Formula & Symmetry & Method & CBM effective mass [m_0] \\
\hline
NaBiO3 & C2/m & LAK & 0.37 \\
Cu2GaAlO4 & C2/m & PBE & 0.51 \\